[r2SCAN] monoclinic ZnNi4O5 (No. 12): crystallographic density Dx = 6.89 g/cc, formation energy with respect to competing phases = 29 meV per atom, energy of cohesion = 4.66 eV/atom
[r2SCAN] Zn2AuGaO4 (I-42m): crystallographic density Dx = 7.53 g/cc, formation energy with respect to competing phases = 238 meV per atom, energy of cohesion = 3.85 eV/atom
[r2SCAN] trigonal LaSnSbO6 (No. 149): crystallographic density Dx = 6.13 g/cc, formation energy with respect to competing phases = -8 meV per atom, energy of cohesion = 5.33 eV/atom
[r2SCAN] monoclinic Rb4In2S5 (No. 5): crystallographic density Dx = 3.34 g/cc, formation energy with respect to competing phases = 98 meV per atom, energy of cohesion = 3.19 eV/atom
[r2SCAN] rhombohedral Zr2Fe2Co15 (No. 166): crystallographic density Dx = 8.48 g/cc, formation energy with respect to competing phases = 55 meV per atom, energy of cohesion = 4.91 eV/atom, DOS(EF) = 0.76 per eV per atom
[r2SCAN+rVV10] triclinic C4P2F12 (No. 2): crystallographic density Dx = 2.42 g/cc, formation energy with respect to competing phases = 632 meV per atom, energy of cohesion = 4.23 eV/atom
[r2SCAN+rVV10] alpha-GeSe: crystallographic density Dx = 5.32 g/cc, formation energy with respect to competing phases = 29 meV per atom, energy of cohesion = 3.59 eV/atom [experimental value: density = 5.52 g/cm³ (orthorhombic), cohesive energy = 642 kJ/mol (heats of formation)]
[r2SCAN] orthorhombic Nb4B3C2 (No. 63): crystallographic density Dx = 7.42 g/cc, energy of cohesion = 7.38 eV/atom, DOS(EF) = 0.182 per eV per atom
[r2SCAN+rVV10] orthorhombic Y2CuS (No. 63): crystallographic density Dx = 5.32 g/cc, formation energy with respect to competing phases = -13 meV per atom, energy of cohesion = 5.27 eV/atom, DOS(EF) = 0.50 per eV per atom
[r2SCAN] Sc2WC2 (C2/c): crystallographic density Dx = 7.07 g/cc, formation energy with respect to competing phases = -37 meV per atom, energy of cohesion = 6.82 eV/atom, DOS(EF) = 0.39 per eV per atom
[r2SCAN] Sr2CeNb2N6 (I4/mmm): crystallographic density Dx = 5.92 g/cc, formation energy with respect to competing phases = -80 meV per atom, energy of cohesion = 5.92 eV/atom
[r2SCAN+U] fresnoite-type Tl2V3O8: crystallographic density Dx = 5.29 g/cc, formation energy with respect to competing phases = -16 meV per atom
[r2SCAN] orthorhombic Tl2CuNbS4 (No. 70): crystallographic density Dx = 5.47 g/cc, formation energy with respect to competing phases = 6 meV per atom, energy of cohesion = 4.05 eV/atom
[PBE0] monoclinic KSr7Mg16O24 (No. 8): crystallographic density Dx = 4.02 g/cc, formation energy with respect to competing phases = 97 meV per atom
[r2SCAN] tetragonal CaMn2Ge2 (No. 139): crystallographic density Dx = 5.19 g/cc, formation energy with respect to competing phases = -75 meV per atom, energy of cohesion = 3.78 eV/atom, DOS(EF) = 0.25 per eV per atom
[r2SCAN] orthorhombic Er3GaS6 (No. 58): crystallographic density Dx = 6.39 g/cc, formation energy with respect to competing phases = 45 meV per atom [experimental value: Er3GaS6 (orthorhombic, Cmc21): density = 5.83 g/cm³ (X-ray density)]
[r2SCAN+rVV10] brannerite-type MgV2O6 (No. 12): crystallographic density Dx = 3.76 g/cc, formation energy with respect to competing phases = -10 meV per atom, energy of cohesion = 5.90 eV/atom
[r2SCANh] monoclinic Mg7Hg8ZnO16 (No. 12): crystallographic density Dx = 8.21 g/cc, formation energy with respect to competing phases = 15 meV per atom
[r2SCAN] MgGeO3 ilmenite: crystallographic density Dx = 4.97 g/cc, formation energy with respect to competing phases = -2 meV per atom, energy of cohesion = 5.15 eV/atom [experimental value: density = 4.97 g/cm³ (ilmenite)]
[r2SCAN+rVV10] LaMo6Se4S4 (P1): crystallographic density Dx = 6.49 g/cc, formation energy with respect to competing phases = 6 meV per atom, energy of cohesion = 5.24 eV/atom, DOS(EF) = 0.49 per eV per atom
[r2SCAN+rVV10] orthorhombic PbSc2S4 (No. 62): crystallographic density Dx = 4.71 g/cc, formation energy with respect to competing phases = -14 meV per atom, energy of cohesion = 5.18 eV/atom [experimental value: PbSc2S4 (orthorhombic): density = 4.711 g/cm³ (X-ray density)]
[r2SCAN+rVV10] cubic In4SbAs3 (No. 215): crystallographic density Dx = 5.63 g/cc, formation energy with respect to competing phases = 18 meV per atom, energy of cohesion = 3.12 eV/atom
[r2SCAN] hexagonal AuZn5 (No. 189): crystallographic density Dx = 9.99 g/cc, formation energy with respect to competing phases = 1 meV per atom, energy of cohesion = 1.92 eV/atom, DOS(EF) = 0.15 per eV per atom
[r2SCAN] orthorhombic BaCu2Te2 (No. 62): crystallographic density Dx = 6.67 g/cc, formation energy with respect to competing phases = 27 meV per atom, energy of cohesion = 3.74 eV/atom
[r2SCAN+rVV10] hexagonal HgIn3 (No. 194): crystallographic density Dx = 8.94 g/cc, formation energy with respect to competing phases = 37 meV per atom, energy of cohesion = 2.15 eV/atom, DOS(EF) = 0.43 per eV per atom
[r2SCAN+rVV10] orthorhombic Bi2TeO6 (No. 64): crystallographic density Dx = 8.94 g/cc, formation energy with respect to competing phases = 10 meV per atom, energy of cohesion = 4.08 eV/atom
[r2SCAN+rVV10] Ag3AsSe4 (Pmn21): crystallographic density Dx = 6.02 g/cc, formation energy with respect to competing phases = 39 meV per atom, energy of cohesion = 3.00 eV/atom
[r2SCAN] triclinic AgGe2Si21O48 (No. 1): crystallographic density Dx = 2.89 g/cc, formation energy with respect to competing phases = 73 meV per atom, energy of cohesion = 6.13 eV/atom
[r2SCAN] trigonal SrAl2Si2 (No. 164): crystallographic density Dx = 2.91 g/cc, formation energy with respect to competing phases = -63 meV per atom, energy of cohesion = 4.02 eV/atom, DOS(EF) = 0.08 per eV per atom
[r2SCAN] hexagonal LaPd2In (No. 194): crystallographic density Dx = 8.76 g/cc, formation energy with respect to competing phases = -9 meV per atom, energy of cohesion = 4.48 eV/atom, DOS(EF) = 0.49 per eV per atom
[r2SCAN] tetragonal Sr10MnRu4O20 (No. 87): crystallographic density Dx = 5.72 g/cc, formation energy with respect to competing phases = 4 meV per atom, energy of cohesion = 5.38 eV/atom, DOS(EF) = 0.08 per eV per atom
[r2SCAN] cubic Co16InSi15 (No. 225): crystallographic density Dx = 7.09 g/cc, formation energy with respect to competing phases = 174 meV per atom, energy of cohesion = 4.90 eV/atom, DOS(EF) = 0.17 per eV per atom